DFT results

bare Si(001) slab with the (2×1) reconstruction, band of the rock of GeH2 bonded to Ge (mixed with the wag of H bonded to Ge and Si; rock of GeH2 bonded to two Ge; one mode per cell) at the reacting site after the step Ge2H6(g) → Ge2H5* + H* (at the two atoms of one dimer (bare Ge and bare Ge)), cell area 2.4 nm²
functional: r2SCAN+rVV10
remark: the product may have lower forms
ν̃_harm: 427 1/cm
harmonic frequency with H replaced by D: 313 1/cm

HfZrO₄ in Pc, complex formed by C at the O position and Mg at the Hf position, polar orthorhombic phase, Hf and Zr in alternate (001) planes, charge -2, at a 3-fold site of O, C1 symmetry, local vibrational mode: the only one, mainly a stretch of O-C
functional: DFT-r2SCAN
remark: its lab check passed, but had no case like this
ν_harm: 834 1/cm
ω_harm (¹²C → ¹³C at the defect's C): 813 1/cm
harmonic LVM frequency with one ¹⁶O located 1.52 Å from the defect C replaced by ¹⁸O: 823 1/cm

4H-SiC in P6₃mc, complex formed by S at the C position and a Si antisite on the C site, 4H polytype, charge +2, C1 symmetry, local vibrational mode: the 3rd highest of 3, mainly a stretch of Si-Si, in a phonon gap
functional: PBEsol at r2SCAN's lattice
remark: its lab check passed, but had no case like this
ν_harm: 631 1/cm

hydroxylated monoclinic HfO₂(1̄11) with terminal and bridging OH densities of 2.3 and 2.3 nm⁻² respectively, band of the Hf-O stretch of OH bonded to Hf (one mode per cell) at the reacting site before the step O-H* + TaCl5 → O-TaCl4* + HCl, cell area 1.3 nm²
functional: DFT-PBEsol
remark: such values missed their lab check in r2SCAN+rVV10; less sure, as it couples to atoms that were held
ν̃_harm: 513 1/cm

hydroxylated α-cristobalite SiO₂(101) (single silanols, 4.9 OH/nm²), band of the Si-O stretch of OH bonded to Si (mixed with the bend of OH bonded to Si; the lower in wavenumber of 2 such; 2 modes per cell) at the reacting site after the step O-SiH2I* + H2O → O-SiH2(OH)* + HI (earlier: SiH2I2 binds at O-H and loses I as HI), cell area 1.6 nm²
functional: r2SCAN+rVV10
remark: such values missed their lab check in r2SCAN+rVV10; the product may have lower forms
intensity-weighted average harmonic wavenumber: 889 1/cm

Rh(111) with no preadsorbed species, band of the antisymmetric deformation of CH3 bonded to N (the higher in wavenumber of 2 such; 2 modes per cell) at the reacting site after the step SiMe3(NMe2) → SiMe3* + NMe2*, cell area 1.0 nm²
functional: rev-vdW-DF2
remark: such values missed their lab check in r2SCAN+rVV10; the product may have lower forms
intensity-weighted average harmonic wavenumber: 1426 1/cm

wurtzite GaN, complex formed by Be at the Ga position and a N vacancy defect, charge +2, Cs symmetry, local vibrational mode: the highest of 5
functional: DFT-r2SCAN
ν_harm: 808 1/cm

m-ZrO₂, complex formed by Al at the Zr position and N at the O position, charge +3, at a 3-fold site of O, C1 symmetry, local vibrational mode: the 2nd highest of 2, an asymmetric O-N-O stretch
functional: DFT-r2SCAN
remark: its lab check passed, but had no case like this
ν_harm: 981 1/cm
harmonic frequency calculated in the 72-atom host supercell with one k-point: 991 1/cm
localised-mode wavenumber in the harmonic approximation for ¹⁵N rather than ¹⁴N on the defect's N site: 961 1/cm
harmonic LVM frequency with one ¹⁶O located 1.36 Å from the defect N replaced by ¹⁸O: 967 1/cm

hexagonal La₂O₃, complex formed by Hf at the La position and H in an interstitial position, charge +2, C1 symmetry, local vibrational mode: the highest of 3 found about its light atoms, mainly a stretch of O-H
functional: PBEsol at r2SCAN's lattice
remark: rough, as the stretch pulls hard on its neighbours
ν_harm: 2897 1/cm

zinc blende InP in F4̄3m, complex formed by Be at the In position and Se at the P position, charge 0, C3v symmetry, local vibrational mode: the 2nd highest of 4
functional: PBEsol at r2SCAN's lattice
remark: may lie within the host's longitudinal optical band
harmonic frequency calculated in the 64-atom host supercell with one k-point: 364 1/cm

bare (101̄0) surface of AlN, band of the symmetric N-C stretch of CH3 bonded to N (the lower in wavenumber of 2 such; one mode per cell) at the reacting site after the step Hf(NMe2)4 → Hf(NMe2)3* + NMe2*, cell area 0.9 nm²
functional: HSE06-D3(BJ)
remark: the product may have lower forms
ν̃_harm: 932 1/cm

β-Si₃N₄(101̄0) with 4.5 NH₂/nm² and 4.5 NH/nm², band of the antisymmetric N-H stretch of weakly hydrogen-bonded NH2 bonded to Si (one mode per cell) at the reacting site after the step N-H* + HfCl4 → N-HfCl3* + HCl, cell area 1.3 nm²
functional: r2SCAN+rVV10
remark: such values missed their lab check in r2SCAN+rVV10; the product may have lower forms
ν̃_harm: 3507 1/cm
harmonic frequency with H replaced by D: 2581 1/cm

hydroxylated (0001) surface of α-Al₂O₃ at a bridging OH coverage of 15.3 nm⁻², band of the O-H stretch of OH bonded to two Al (one mode per cell) at the reacting site after the step O-H* + RuCp2 → O-Ru(C5H5)* + CpH, cell area 1.4 nm²
functional: DFT-PBEsol
remark: such values missed their lab check in r2SCAN+rVV10; the product may have lower forms
ν̃_harm: 3698 1/cm

a-InGaZnO₄ surface at a coverage of 6.9 OH/nm², band of the O-H stretch of OH bonded to Ga and In (one mode per cell) at the reacting site before the step O-H* + O-HfCl3* → (O)2HfCl2* + HCl (earlier: HfCl4 binds at O-H and loses Cl as HCl), cell area 1.2 nm²
functional: DFT-PBEsol
remark: such values missed their lab check in r2SCAN+rVV10; one small patch, and a learned potential made the glass
ν̃_harm: 3679 1/cm

rock salt MgO, complex formed by Ga at the Mg position and H in an interstitial position, charge -2, C3v symmetry, local vibrational mode: the 2nd highest of 2, 2-fold degenerate
functional: HSE06 at r2SCAN's lattice
harmonic frequency calculated in the 78-atom host supercell with one k-point: 1619 1/cm

Ru(0001) with no preadsorbed species, band of the umbrella of CH3 bonded to N (one mode per cell) at the reacting site after the step NMe2* → MeN=CH2* + H* (earlier: NMe2 is adsorbed alone), cell area 1.0 nm²
functional: r2SCAN+rVV10
remark: such values missed their lab check in r2SCAN+rVV10; the product may have lower forms
ν̃_harm: 1416 1/cm